DFT results

Calculations on a neutral vacant Bi site in AsBi<sub>2</sub>Ti<sub>6</sub> in P31m, No. 157 (27-atom cell) with PBEsol yield a density of states within about 0.4 eV of the Fermi level of 1.002 states/eV per atom.
Calculations on CV<sub>3</sub> in Pnma, No. 62 with r2SCAN yield a density of states within about 0.4 eV of the Fermi level of 0.754 states/eV per atom.
With PBEsol, we obtain for Co8Ga7Ni in I4/mmm (close pair) a density of states within about 0.4 eV of the Fermi level of 0.795 states/eV per atom, a spin polarisation near the Fermi level of -2.98 %, a net spin moment of the cell of 0.796 μB and a largest spin moment on one atom of 0.127 μB.
With r2SCAN, we obtain for substitutional Hf on the Zr site in Fe<sub>3</sub>SiZr<sub>2</sub> in P6<sub>3</sub>/mmc, No. 194 (8.33% Hf) a density of states within about 0.4 eV of the Fermi level of 0.437 states/eV per atom, a spin polarisation near the Fermi level of 7.48 %, a net spin moment of the cell of 25.13 μB and a largest spin moment on one atom of 2.019 μB.
With HSE06, we obtain for substitutional Ag on the Ir site (next to 4 Ir and 4 Ni) in Ir<sub>5</sub>La<sub>2</sub>Ni<sub>5</sub> in Pmmm, No. 47 (10% Ag) a density of states within about 0.4 eV of the Fermi level of 0.559 states/eV per atom.
Calculations on a neutral Ti vacancy in TiTaCo2Al4 in P4mm (32-atom cell) with PBEsol yield a density of states within about 0.4 eV of the Fermi level of 0.740 states/eV per atom.
Calculations on substitutional Cd on the Mg site in MgPt<sub>2</sub>W in P4/mmm, No. 123 (1 in 8) with optB86b-vdW yield a density of states within about 0.4 eV of the Fermi level of 0.510 states/eV per atom.
With r2SCAN, we obtain for neutral interstitial B in B<sub>3</sub>NbSc in Cmcm, No. 63 (50-atom cell) a density of states within about 0.4 eV of the Fermi level of 0.266 states/eV per atom.
Calculations on substitutional Au on the Mg site in CuMgY in Pbcm, No. 57 (1 in 8) with PBEsol yield a density of states within about 0.4 eV of the Fermi level of 0.692 states/eV per atom.
Calculations on neutral interstitial Sn in Ca<sub>2</sub>InIr<sub>2</sub>Sn<sub>3</sub> in Cm, No. 8 (32-atom cell) with r2SCAN+rVV10 yield a density of states within about 0.4 eV of the Fermi level of 0.331 states/eV per atom.
With LDA, we obtain for Ti3Mo3Ge2Si in P31m a density of states within about 0.4 eV of the Fermi level of 0.805 states/eV per atom.
With r2SCAN, we obtain for CGeY<sub>3</sub> in Pm-3m, No. 221 a density of states within about 0.4 eV of the Fermi level of 0.416 states/eV per atom, a shear modulus (Hill average) of 67.15 GPa, a Young's modulus (Hill average) of 160.5 GPa, an elastic constant C11 of 200.8 GPa, an elastic constant C12 of 31.19 GPa and an elastic constant C44 of 57.41 GPa.
With r2SCAN, we obtain for substitutional Ge on the Ga site in Ca<sub>3</sub>GaO in Pm-3m, No. 221 (1 in 8) (remark: doubtful) a density of states within about 0.4 eV of the Fermi level of 0.484 states/eV per atom.
With mBEEF, we obtain for a neutral vacant Ag site (next to 7 Ag, 2 Au and 3 Pd) in Ag<sub>4</sub>AuPd in C2/m, No. 12 (36-atom cell) a density of states within about 0.4 eV of the Fermi level of 0.270 states/eV per atom.
Calculations on GaPd<sub>2</sub>S<sub>3</sub> in Cm, No. 8 with WC yield a density of states within about 0.4 eV of the Fermi level of 0.330 states/eV per atom.
With r2SCAN+D3(BJ), we obtain for a neutral Se vacancy (site 1 of 3) in Mo2Se3Te in Pm (24-atom cell) a density of states within about 0.4 eV of the Fermi level of 0.344 states/eV per atom.